Formula & Space group & Case & Functional & Remark & Result \\
\hline
HfB$_{2}$ & P6/mmm & vacancy-mediated migration of Mg, substitutional on the Hf site, paired with V_Hf & DFT-r2SCAN & - & Q$_{B}$(Mg, TS) from Bader charge analysis 1.65 e; magnetic moment of Mg at the transition state 0 μB; saddle-point relaxation volume 2.0 Å³; minimum Mg-B distance at the transition state 2.34 Å; minimum Mg-Hf distance at the transition state 2.64 Å \\
Si & Fd-3m & Ca interstitial at the perfect 60° dislocation, Burgers vector 1/2⟨110⟩, line along ⟨110⟩, glide plane (111), core structure: glide set, with a 5/7 ring and its core atoms paired along the line, one defect per 15.4 Å of line & DFT-r2SCAN & - & nearest-neighbor distance of Ca at the dislocation core, charge state +2 2.84 Å; net atomic charge of Ca at the dislocation core from Löwdin population analysis, charge state +2 1.76 e; core-centre distance of the minimum-energy site, charge +2 0.9 Å; excess Voronoi volume, in the undecorated dislocation core, of the lowest-energy site for defect charge +2 6.6 % \\
bare Cu(111) surface & - & one impact of a neutral 25 eV Kr atom, at normal incidence, aiming point 0.1 Å from the highest Cu atom, line of incidence 0.10 Å from surface Cu and 1.36 Å from Cu at a depth of 2.1 Å, substrate at 0 K, when the force on the projectile peaks & DFT-r2SCAN & not checked against measurements; one trajectory, not a mean & potential energy relative to the slab at rest and the projectile at infinity 12.21 eV \\
pristine Co(0001) & - & Cl atom (in Cl4Ta; bonded to Ta, and to 2 Co of the surface; one of 2 alike) of the adsorbed product of the step TaCl5 → TaCl4* + Cl*, surface coverage 1.19 nm⁻² & r2SCAN ΔSCF on r2SCAN+rVV10 geometries & its lab check passed, but had no case like this; the product may have lower forms & E$_{B}$(Cl 2p3/2) (E$_{F}$ = 0, calibrated to one experimental line) 199.02 eV \\
aqueous cleavage of the Si-O bond of Si(OH)3-OH by water (helped by ethylenediamine) & - & 3 additional explicit water molecules, 1 M etchant, associative mechanism & PBE0-D3(BJ)/SMD//B3LYP-D4 & this method missed its lab check & largest free energy barrier at 25 °C measured from the reactants or any preceding minimum 55.9 kJ/mol; per-bond log10 TST rate (rate in s⁻¹) for 1 M etchant at T = 25 °C 3.0 \\
GeAsSe & Pnna & B interstitial & r2SCAN+rVV10 & the spin is unsure; a lower state may be missing & number of unpaired electrons in the +3 charge state 0.0; number of unpaired electrons in the 0 charge state 1; number of unpaired electrons in the -1 charge state 0.0; number of unpaired electrons in the -2 charge state 1; number of unpaired electrons in the -3 charge state 0.0; μ_B in the PAW sphere at defect charge state q = 0 0.00 μB \\
gas-phase ion-pair formation e⁻ + GeH3(OSiMe3) → GeH2(OSiMe3)⁺ + H⁻ + e⁻ & - & - & CCSD(T)//ωB97X-D3(BJ) & not checked against measurements & minimum energy thermochemically required for the reaction at 0 K 9.86 eV \\
HCOOH(ads) → COOH(ads) + H(ads) on Ir(111) at a CH$_{2}$CHCH$_{2}$ precoverage of 2.9 nm⁻² & - & surface cell area 1.03 nm² & RPBE//rev-vdW-DF2 & - & reverse barrier referenced to the products adsorbed separately 1.44 eV; ΔΔE_TS (covered − clean, each vs. gas phase) 0.64 eV \\
SiC & F-43m & Mo on Si's site at the Si core of the 90° Shockley partial, Burgers vector 1/6⟨112⟩, line along ⟨110⟩, glide plane (111), core structure: glide set, with the double-period reconstruction, one defect per 12.3 Å of line & DFT-r2SCAN & not checked against measurements & charge transition level ε(+1/0) at the dislocation core, relative to the bulk VBM 0.89 eV; charge transition level ε(+2/+1) in the bulk, relative to the VBM 0.38 eV; charge transition level ε(+1/0) in the bulk, relative to the VBM 0.94 eV \\
gas-phase ligand exchange between Nb(N(CH$_{3}$)$_{2}$)5 and Al(CH$_{3}$)$_{3}$ yielding Nb(N(CH$_{3}$)$_{2}$)4(CH$_{3}$) and Al(N(CH$_{3}$)$_{2}$)(CH$_{3}$)$_{2}$ & - & - & transition-state theory with Eckart tunneling on PBE0-D3(BJ)//ωB97X-D3(BJ) & not checked against measurements; overstated, as the saddle lies below the reactants & log10 of the high-pressure-limit rate constant (cm³ molecule⁻¹ s⁻¹) at 100 °C -16.7; log10 of the high-pressure-limit rate constant (cm³ molecule⁻¹ s⁻¹) at 200 °C -16.9; log10 of the high-pressure-limit rate constant (cm³ molecule⁻¹ s⁻¹) at 300 °C -17.0; log10 of the high-pressure-limit rate constant (cm³ molecule⁻¹ s⁻¹) at 400 °C -17.1 \\
amorphous HfO2 between TiN(001) electrodes & - & added N atom (bonded to 3 Hf at 2.09 to 2.14 Å and 1 Ti at 2.11 Å; 2.2 Å into the amorphous HfO2 from the electrode's outer plane) at interstitial N (2.2 Å into the amorphous HfO2 from the electrode's outer plane) in a stack & r2SCAN ΔSCF & atoms' shifts narrowly missed their lab check; one small model of the interface; the stack has a lower, rebuilt form; includes a wider rearrangement of the stack & N 1s core-electron binding energy (CEBE) from the Fermi level, with one-line calibration to experiment 396.40 eV; N 1s core-level shift relative to the mean binding energy inside the defect-free electrode -0.73 eV \\
the gas-phase ligand exchange MoHCl4 + SiH4 → MoH2Cl3 + SiH3Cl & - & - & transition-state theory with Eckart tunneling on ωB97M-V//ωB97X-D3(BJ) (ωB97X-V for some structures) & not checked against measurements & decadic logarithm of the fraction of reactive collisions in the infinite-pressure limit at 100 °C -10.5; decadic logarithm of the fraction of reactive collisions in the infinite-pressure limit at 200 °C -9.3; decadic logarithm of the fraction of reactive collisions in the infinite-pressure limit at 300 °C -8.4; decadic logarithm of the fraction of reactive collisions in the infinite-pressure limit at 400 °C -7.8 \\